Relaxed structures from a DFT study of Ni on Zr's site in ZrN (Fm-3m)

They can include metastable forms and reference structures, such as a clean host or a free molecule. Learned potentials proposed many of the starting structures, and made any amorphous part.

A periodic cell (N64NiZr63), relaxed in PBEsol:
128
Lattice="0 9.1045 9.1045 9.1045 0 9.1045 9.1045 9.1045 0" pbc="T T T"
Zr 6.885 9.1 2.246
Zr 9.109 11.325 2.246
N 2.277 2.269 2.279
N 4.549 4.554 2.276
Zr 4.554 6.83 2.275
N 6.835 6.827 2.278
N 9.121 9.087 2.373
N 4.547 2.27 4.549
N 6.834 4.557 4.549
N 9.106 6.833 4.542
N 6.834 9.104 4.537
N 11.375 9.102 4.542
N 9.104 11.374 4.537
N 2.274 4.555 4.551
Zr 4.551 4.553 4.554
Zr 9.103 4.555 4.551
Zr 2.275 6.831 4.555
N 4.549 6.83 4.551
Zr 6.828 6.835 4.552
Zr 4.558 9.103 4.561
Zr 9.103 9.105 4.621
Zr 13.653 9.105 4.551
Zr 6.832 11.374 4.552
Zr 11.376 11.377 4.552
Zr 9.105 13.65 4.561
N 6.808 2.295 6.81
N 9.104 4.535 6.828
N 4.547 4.557 6.835
Zr 6.827 4.568 6.826
Zr 11.381 4.557 6.833
N 2.277 6.827 6.836
Zr 4.552 6.834 6.832
N 6.829 6.832 6.831
Zr 9.109 6.82 6.835
N 11.383 6.826 6.832
Zr 13.651 6.825 6.833
N 4.535 9.104 6.836
Zr 6.829 9.097 6.829
Zr 11.386 9.1 6.835
N 13.673 9.104 6.828
Zr 4.552 11.375 6.835
N 6.829 11.379 6.831
Zr 9.112 11.382 6.828
N 11.376 11.379 6.831
Zr 13.64 11.385 6.826
Zr 6.835 13.657 6.835
N 9.104 13.673 6.836
Zr 11.372 13.656 6.832
Zr 2.243 9.1 6.885
N 9.107 9.101 6.863
Zr 9.109 15.963 6.885
Ni 8.65 0.453 8.657
N 9.113 2.333 9.114
N 6.826 4.536 9.106
N 11.377 4.527 9.105
Zr 4.548 4.555 9.103
Zr 9.097 4.585 9.097
N 4.54 6.833 9.108
Zr 6.831 6.822 9.111
N 9.111 6.831 9.113
Zr 11.386 6.825 9.11
N 13.682 6.832 9.105
N 2.371 9.087 9.122
Zr 4.619 9.105 9.104
N 6.861 9.101 9.109
Zr 9.11 9.098 9.111
N 11.377 9.097 9.113
Zr 13.623 9.112 9.097
N 15.877 9.096 9.114
Zr 2.246 11.324 9.112
N 9.107 11.347 9.109
N 4.535 11.374 9.106
Zr 6.825 11.38 9.114
Zr 11.39 11.374 9.111
N 13.673 11.382 9.105
Zr 15.932 11.379 9.112
Zr 9.103 13.59 9.104
Zr 4.558 13.65 9.106
N 6.834 13.672 9.106
N 11.375 13.668 9.108
N 9.121 15.837 9.122
Zr 6.882 15.964 9.112
Zr 11.343 15.972 9.114
Zr 9.111 15.971 11.343
Zr 11.34 18.202 11.343
N 9.103 4.527 11.378
Zr 11.376 4.55 11.379
Zr 6.833 4.557 11.384
N 6.83 6.825 11.384
Zr 9.107 6.824 11.386
N 11.387 6.821 11.389
N 4.541 9.102 11.377
Zr 6.836 9.1 11.389
N 9.111 9.097 11.378
Zr 11.382 9.101 11.386
N 13.681 9.105 11.378
Zr 4.552 11.379 11.375
N 6.829 11.379 11.378
Zr 9.109 11.375 11.389
N 11.383 11.378 11.384
Zr 13.651 11.378 11.384
N 15.933 11.38 11.376
Zr 6.832 13.656 11.376
N 9.107 13.668 11.377
Zr 11.381 13.653 11.384
N 13.656 13.657 11.379
N 11.384 15.929 11.386
Zr 13.659 15.93 11.384
Zr 9.097 9.112 13.625
Zr 6.823 11.383 13.641
Zr 6.829 6.826 13.652
N 9.103 6.832 13.683
N 6.826 9.104 13.675
N 11.376 9.105 13.684
N 9.104 11.382 13.675
Zr 11.384 11.376 13.652
N 13.659 11.373 13.661
N 11.378 13.657 13.658
Zr 13.657 13.656 13.66
N 15.94 13.653 13.661
Zr 11.385 15.931 13.66
N 13.656 15.935 13.658
N 9.113 9.096 15.88
Zr 9.109 11.379 15.936
N 11.374 11.38 15.934
N 13.66 13.653 15.942
N 15.933 15.939 15.935
Zr 15.935 18.203 15.935
